Simulation summary

crystal  space group  case  method  formation energy per atom [eV/atom]
Zr2GaAl3  P63/mmc  -  DFT (r2SCAN)  -0.60
Hf3N4  R-3  no spin  DFT (PBE)  -1.33
VNa4O4Cl  P-1  -  DFT (PBE)  -2.08
Bi3O3SF  Cmc21  -  r2SCAN+rVV10  -1.43
Au2EuNa  Cmcm  -  DFT (PBE)  -0.56
GaInCdTe4  I-4  -  hybrid DFT (HSE06)  -0.50
NaSbSe2  R-3m  -  DFT (r2SCAN)  -0.72
InHf3H  Pm-3m  -  DFT (PBE)  -0.23
Ti2Na2TeO8  C2/m  -  DFT (r2SCAN)  -2.38
Co3O5B  P2/m  -  PBE+U  -1.65
Ti2FeO6  P-421m  -  r2SCAN+U  -2.60
InMgSc  P63/mmc  -  DFT (PBEsol)  -0.36
Sn2Nb2Ta3Ti  Pmm2  -  DFT (PBE)  -0.12
InPt2YLa  P42/mnm  -  DFT (r2SCAN)  -1.16
AgCs3Se  Pnma  -  DFT (r2SCAN)  -0.65
AgYCdTe3  R3m  -  r2SCAN+rVV10  -0.86
Zr2BaLiF11  C2/m  -  DFT (r2SCAN)  -3.94
Na2MgTe2  P-3m1  -  r2SCAN+rVV10  -0.97
TiHfN2  I41/amd  -  DFT (r2SCAN)  -1.89
TiAcO3  R-3m  -  r2SCAN+U  -3.53
Hg3Tl2Se4  C2/c  -  DFT (r2SCAN)  -0.35
TiVBr6  P1  -  r2SCAN+U+rVV10  -1.24
Ca2CrWO6  P21/c  -  r2SCAN+U+rVV10  -2.81
Gd4KN4F  I4/m  -  DFT (r2SCAN)  -1.84